1. HgIn (11-20) (R-3m)/Ti₃InN (100) (Pm-3m) interface: r²SCAN+rVV10 ideal work of separation (W_sep) 2.05 J m⁻², shortest distance across the interface 2.74 Å, work function of HgIn minus that of Ti₃InN 0.390 eV
2. GeH on PtSe2: r²SCAN+rVV10 Eb 8.87 meV Å⁻², interlayer spacing 2.67 Å, dipole-induced potential step at the interface -0.0230 eV
3. copper (111) (Fm-3m)/magnesium telluride (10-10) (P6₃mc) interface: r²SCAN+rVV10 shortest distance across the interface 2.60 Å, interfacial dipole shift 0.270 eV
4. zinc fluoride (100) (P4₂/mnm)/alumina (01-12) (R-3c) interface: r²SCAN+rVV10 with HSE06 band edges valence band offset (ZnF₂ relative to Al₂O₃) -0.860 eV, conduction band offset (ZnF₂ relative to Al₂O₃) -2.90 eV
5. V₂B₃ (010) (Cmcm)/LaZn (110) (Pm-3m) interface: r²SCAN+rVV10 ideal work of separation (W_sep) 3.22 J m⁻², shortest distance across the interface 2.30 Å, work function of V₂B₃ minus that of LaZn 1.10 eV
6. Zr₃GaN (zirconium gallium nitride) (Cmcm), (1 3 0) slab: DFT (r2SCAN) work function Φ 3.77 eV
7. Fm-3m TiN(100) on P42/mnm FeF2(110): r²SCAN+rVV10 with HSE06 band edges (remark: this method failed a lab check: a barrier's change between two metals on one substrate) Schottky barrier height for electrons 2.16 eV, Schottky barrier height for holes 1.55 eV
8. terbium (0001) (P6₃/mmc)/silicon nitride (0001) (P6₃/m), lattice match 2: r²SCAN+rVV10 with HSE06 band edges (remark: this method failed a lab check: a barrier's change between two metals on one substrate; 4f levels left out) Schottky barrier height for electrons 3.85 eV, Schottky barrier height for holes 1.94 eV
9. SrCu₂O₂ (strontium copper oxide) (I4₁/amd), (1 0 0) slab, against: Si: band alignment (HSE06, as a correction to r²SCAN) HSE06 conduction-band discontinuity Ec − Ec(Si) 3.11 eV, hole barrier height from Si (HSE06) -1.06 eV, lower of the electron and hole barrier heights from silicon calculated with HSE06 -1.06 eV
10. tungsten (100) (Im-3m)/Ba₄As₂O (001) (I4/mmm) interface: r²SCAN+rVV10 (remark: this method failed a lab check: work of separation) ideal work of separation (W_sep) 1.74 J m⁻²
11. titanium (0001) (P6₃/mmc)/barium disilicate (100) (Pnma) interface: r²SCAN+rVV10 (remark: this method failed a lab check: work of separation) ideal work of separation (W_sep) 0.728 J m⁻²
12. calcium oxide (100) (Fm-3m)/cadmium selenide (110) (F-43m) interface: r²SCAN+rVV10 ideal work of separation (W_sep) 0.436 J m⁻², shortest distance across the interface 2.28 Å, interfacial dipole shift -1.53 eV
13. Si₃Ge (112) (P-4m2) [diamond structure (110)]/yttrium oxide (110) (Ia-3) interface: r²SCAN+rVV10 with HSE06 band edges valence band offset (Si₃Ge relative to Y₂O₃) 3.62 eV, conduction band offset (Si₃Ge relative to Y₂O₃) -1.24 eV
14. Fm-3m Al(111) on I4/mmm KAgO(101): r²SCAN+rVV10 with HSE06 band edges (remark: this method failed a lab check: a barrier's change between two metals on one substrate) Schottky barrier height for electrons 1.01 eV, Schottky barrier height for holes 1.95 eV
15. yttrium disilicide (001) (I4₁/amd)/calcium stannate (010) (Pnma) interface: r²SCAN+rVV10 shortest distance across the interface 1.72 Å, interfacial dipole shift 1.25 eV
16. P4/nmm LaCuOS(001) on F-43m InAs(100): r²SCAN+rVV10 ideal work of separation (W_sep) 1.22 J m⁻², shortest distance across the interface 2.25 Å, interfacial dipole shift 1.10 eV
17. Si0.71875Ge0.28125/Si on Si0.5Ge0.5(001): HSE06+SOC conduction band offset (Si relative to Si₀.₇₁₈₇₅Ge₀.₂₈₁₂₅) -0.227 eV, valence band offset (Si₀.₇₁₈₇₅Ge₀.₂₈₁₂₅ relative to Si) 0.137 eV, theoretical band gap Eg of Si₀.₇₁₈₇₅Ge₀.₂₈₁₂₅ 0.883 eV, theoretical band gap Eg of Si 0.793 eV
18. strontium oxide (100) (Fm-3m)/strontium germanate (11-1) (C2/c) interface: r²SCAN+rVV10 with HSE06 band edges valence band offset (SrO relative to SrGeO₃) 1.19 eV, conduction band offset (SrO relative to SrGeO₃) 0.701 eV
19. CaZn₂As₂ (calcium zinc arsenide) (P-3m1): HSE06 with spin-orbit coupling where it matters, averaged at 300 K, over all directions average hole effective mass (HSE06) 0.33 m_0
20. PtSeS/hafnium diselenide vdW heterojunction: r²SCAN+rVV10 with HSE06 band edges conduction band offset (PtSeS relative to HfSe₂) 0.168 eV
21. titanium nitride (100) (Fm-3m)/RbHgF₃ (100) (Pm-3m): r²SCAN+rVV10 with HSE06 band edges (remark: this method failed a lab check: a barrier's change between two metals on one substrate) Schottky barrier height for electrons 0.300 eV, Schottky barrier height for holes 1.92 eV
22. tin (100) (I4₁/amd)/NdZn (110) (Pm-3m) interface: r²SCAN+rVV10 ideal work of separation (W_sep) 1.90 J m⁻², shortest distance across the interface 2.87 Å, work function of Sn minus that of NdZn 0.732 eV
23. I4/mmm Rb2HgO2(001) on P63/mmc WSe2(0001): r²SCAN+rVV10 ideal work of separation (W_sep) 0.264 J m⁻², shortest distance across the interface 3.59 Å, interfacial dipole shift -1.36 eV
24. I-43d Sc4C3(100) on I41/a ZrGeO4(001): r²SCAN+rVV10 with HSE06 band edges valence band offset (Sc₄C₃ relative to ZrGeO₄) 5.44 eV, conduction band offset (Sc₄C₃ relative to ZrGeO₄) 0.591 eV